Simulation summary

compound & space group & method & calculated energy band gap [eV] \\
\hline
ZrCoPtAl & F$\bar{4}$3m & DFT-r2SCAN & 0.0 \\